Simulation summary

Crystal; Symmetry; System; Method; Remark; Result
α-cristobalite SiO2(101) slab with single (Q3) silanols at a coverage of 4.9 nm⁻²; -; "C atom (in C12H34N4Zr; bonded to 3 H and C; C-C 1.52 Å) of reacted Zr(NEtMe)4 (turned into C12H34N4Zr (with H2 from the slab, on O)), coverage = 0.61/nm2"; HSE06 ΔSCF on r²SCAN+rVV10 geometries; "not checked against measurements; other products may be lower"; core-level C 1s binding-energy shift (relative to C bonded to 3 H and C in gaseous Zr(NEtMe)4) 0.56 eV
bare NiAl(110); -; "C atom (in CH3Zn; bonded to 3 H and Zn) of reacted ZnMe2 (split into CH3Zn (on Al and Ni) and CH3 (on Al and Ni)), coverage 1.08 per nm²"; PBEsol ΔSCF on r²SCAN+rVV10 geometries; "not checked against measurements; other products may be lower; the hole is probably overscreened in this small cell"; core-level C 1s binding-energy shift (relative to C bonded to 3 H and Zn in gaseous ZnMe2, after adding the adsorbate-free surface's work function) -1.54 eV
bare a-InGaZnO4 surface; -; C atom (bonded to 2 H and C, and to Zn of the surface) of intact adsorbed GaEt3, coverage = 0.86/nm2; HSE06 ΔSCF on r²SCAN+rVV10 geometries; "not checked against measurements; one small patch, and a learned potential made the glass; partly dissociated, with a bond stretched by over 18%; at best metastable, as a reacted form is lower"; core-level C 1s binding-energy shift (relative to C bonded to 2 H, C and Ga in gaseous GaEt3) 0.54 eV
Ru(0001), with a quarter layer of O in hcp hollows (2×2); -; "C atom (in C9H15Pt; bonded to 3 H and Pt; one of 3 alike) of the adsorbed product of the step Pt(MeCp)Me3 → C9H15Pt* + H* (Pt(MeCp)Me3 dissociates at a C-H bond of the ring's methyl), coverage 0.99 per nm²"; r²SCAN ΔSCF on r²SCAN+rVV10 geometries; "not checked against measurements; the product may have lower forms; a charge-transfer final state, so the main line may lie higher"; "C 1s binding energy shift relative to C bonded to 3 H and Pt in gas-phase MeCpPtMe3, with the work function of the adsorbate-free surface added -0.07 eV; final-state (screening) part of the C 1s shift (relative to C bonded to 3 H and Pt in gaseous Pt(MeCp)Me3, after adding the adsorbate-free surface's work function) -1.45 eV"
fluorinated (-111) facet of m-HfO2 (θ_F = 18.3 nm⁻²); -; "C atom (bonded to 3 H and N; one of 2 alike) of intact adsorbed SiMe3(NMe2), coverage = 0.76/nm2"; HSE06 ΔSCF on r²SCAN+rVV10 geometries; "not checked against measurements; the surface is metastable, as it has a lower form; a bond of the surface opens"; C 1s CLS (reference: C bonded to 3 H and 1 N in gaseous TMSDMA) 1.61 eV
bare NiSi(010), in the setting Pnma, whose b is the shortest axis; -; C atom (bonded to 3 H and Zn) of intact adsorbed ZnMe2, coverage 0.89 per nm²; r²SCAN ΔSCF on r²SCAN+rVV10 geometries; "not checked against measurements; the thin slab distorts; the surface is metastable, as it has a lower form; at best metastable, as a reacted form is lower"; "core-level C 1s binding-energy shift (relative to C bonded to 3 H and Zn in gaseous ZnMe2, after adding the adsorbate-free surface's work function) -2.14 eV; initial-state part of the C 1s shift (relative to C bonded to 3 H and Zn in gaseous ZnMe2, after adding the adsorbate-free surface's work function) 0.81 eV; final-state (screening) part of the C 1s shift (relative to C bonded to 3 H and Zn in gaseous ZnMe2, after adding the adsorbate-free surface's work function) -2.95 eV"
CuAu-type InGaAs2; -; C_As–C_As complex, In and Ga in alternate (001) planes (the real alloy is mostly random), charge +2, atom: C with 1 C at 1.26 Å and 1 Ga at 2.03 Å, part of the defect; HSE06 ΔSCF on r²SCAN geometries; "such values missed their lab check; one k-point can split like atoms by about 0.3 eV"; C 1s core-level binding energy shift relative to substitutional C on the As site in charge state -1 1.72 eV
SiO2/4H-SiC(11-20); -; "C atom (bonded to 1 F at 1.42 Å and 3 Si at 1.85 to 1.89 Å; bonded to the added F; 0.8 Å into the 4H-SiC from the interface) at a C dangling bond (backed by three Si) with added F (charge 0; 0.2 Å into the 4H-SiC from the interface) in a stack"; r²SCAN ΔSCF on HSE06 geometries; "atoms' shifts narrowly missed their lab check; one small model of the interface"; C 1s CLS vs. the same atom with the defect absent 1.80 eV
clean RuAl(110); -; "C atom (in C2H5S; bonded to 2 H, C and S) of reacted EtSH (split into C2H5S (on Ru) and H (on Ru)), coverage = 1.00/nm2"; RPBE ΔSCF on r²SCAN+rVV10 geometries; "not checked against measurements; other products may be lower"; core-level C 1s binding-energy shift (relative to C bonded to 2 H, C and S in gaseous EtSH, after adding the adsorbate-free surface's work function) -2.37 eV
alpha-aluminum oxide; R-3c, #167; C_O–C_Al complex, charge -1, atom: C with 1 C at 1.32 Å and 2 O at 1.43 to 1.46 Å, part of the defect; r²SCAN ΔSCF; "such values missed their lab check; less sure, as charge may have moved towards the hole"; "C 1s core-level binding energy shift relative to substitutional C on the Al site in charge state +1 -5.00 eV; final-state component of the C 1s CLS (vs. C_Al with q = +1) -0.54 eV"
Ir(111), with a quarter layer of O in fcc hollows (2×2); -; C atom (bonded to 3 C and Pt) of intact adsorbed Pt(MeCp)Me3, coverage 0.98 per nm²; PBEsol ΔSCF on r²SCAN+rVV10 geometries; not checked against measurements; core-level C 1s binding-energy shift (relative to C bonded to 3 C and Pt in gaseous Pt(MeCp)Me3, after adding the adsorbate-free surface's work function) -0.11 eV
clean W(110); -; C atom (bonded to H and 2 N, and to W of the surface) of intact adsorbed imidazole, coverage = 0.88/nm2; RPBE ΔSCF on r²SCAN+rVV10 geometries; not checked against measurements; core-level C 1s binding-energy shift (relative to C bonded to H and 2 N in gaseous imidazole, after adding the adsorbate-free surface's work function) -1.85 eV
diamond cubic silicon; Fd-3m, #227; Te_Si–C_Si complex, charge 0, atom: C with 3 Si at 1.87 to 1.88 Å, part of the defect; PBEsol ΔSCF on r²SCAN geometries; "such values missed their lab check; one k-point can split like atoms by about 0.3 eV"; C 1s core-level binding energy shift relative to substitutional C on the Si site in charge state 0 -1.71 eV
β-Si3N4(0001) with 6.0 F and 6.0 NH per nm²; -; "C atom (in C4H10AlO; bonded to 3 H and C; one of 2 alike) of reacted AlMe2(OiPr) (split into C4H10AlFO (with F from the slab, on F) and CH3 (on Si)), coverage = 0.67/nm2"; PBEsol ΔSCF on r²SCAN+rVV10 geometries; "not checked against measurements; other products may be lower"; C 1s core-level shift with respect to C bound to 3 H and one C in gas-phase dimethylaluminum isopropoxide (DMAI) -0.86 eV
clean Cu(111); -; "C atom (bonded to O and 2 C; one of 2 alike) of intact adsorbed acetylacetone (enol), coverage = 1.14/nm2"; PBEsol ΔSCF on r²SCAN+rVV10 geometries; not checked against measurements; core-level C 1s binding-energy shift (relative to C bonded to O and 2 C in gaseous Hacac, 1.25, 1.43 and 1.50 Å from its heavy neighbours, after adding the adsorbate-free surface's work function) -2.07 eV
Al2O3/4H-SiC(0001); -; "C atom (bonded to 3 Si at 1.86 to 1.88 Å and 1 Al at 2.12 Å; 2.9 Å from the defect's centre; 0.8 Å into the 4H-SiC from the interface at the C face (000-1) of 4H-SiC) at a C dangling bond (backed by three Si) (charge -1; 0.9 Å into the 4H-SiC from the interface at the C face (000-1) of 4H-SiC) in a stack"; HSE06 ΔSCF; "atoms' shifts narrowly missed their lab check; one small model of the interface"; C 1s CLS vs. the same atom with the defect absent -0.83 eV
bare Mo(110); -; "C atom (in CO; bonded to O, and to 3 Mo of the surface) of reacted tricarbonyl(2,3-dimethylbutadiene)ruthenium (split into C8H10O2Ru (on Mo) and CO (on Mo)), coverage 0.89 per nm²"; RPBE ΔSCF on r²SCAN+rVV10 geometries; "not checked against measurements; other products may be lower"; shift in carbon 1s binding energy, after adding the work function of the surface without adsorbates, from that of carbon bonded to oxygen and ruthenium in Ru(dmbd)(CO)3 vapor -3.44 eV
4H-silicon carbide; -; O_i center, 4H polytype, charge 0, on the C site with 4 Si at 1.88 to 1.90 Å, atom: C with 1 O at 1.41 Å and 3 Si at 1.84 to 1.87 Å, 1.4 Å from the defect; HSE06 ΔSCF on r²SCAN geometries; such values missed their lab check; "C 1s core-level shift relative to the same site in the perfect crystal 0.95 eV; C 1s XPS chemical shift vs. the mean of all carbon sites in the defect-free crystal 0.92 eV"
bare C54-TiSi2(001); -; "C atom (bonded to 3 H and Si; one of 4 alike) of intact adsorbed SiMe3(NHSiMe3), coverage 0.64 per nm²"; RPBE ΔSCF on r²SCAN+rVV10 geometries; "not checked against measurements; the thin slab distorts; the surface is metastable, as it has a lower form; a bond of the surface opens; the hole is probably overscreened in this small cell"; core-level C 1s binding-energy shift (relative to C bonded to 3 H and Si in gaseous SiMe3(NHSiMe3), after adding the adsorbate-free surface's work function) -0.84 eV
bare monoclinic ZrO2(-111); -; "C atom (bonded to 3 H and Si; one of 2 alike) of intact adsorbed SiMe2(NMe2)2, coverage 0.75 per nm²"; PBEsol ΔSCF on r²SCAN+rVV10 geometries; not checked against measurements; C 1s core-electron binding energy shift (ΔCEBE) from C with 3 H and one Si as bonded neighbors in an isolated Me2Si(NMe2)2 molecule -0.03 eV
zinc-blende GaAs; F-43m; C on As's site next to interstitial H, charge 0, atom: C with 1 H at 1.11 Å and 3 Ga at 2.03 to 2.04 Å, part of the defect; PBEsol ΔSCF on r²SCAN geometries; "such values missed their lab check; one k-point can split like atoms by about 0.3 eV"; C 1s core-level binding energy shift relative to substitutional C on the As site in charge state -1 0.23 eV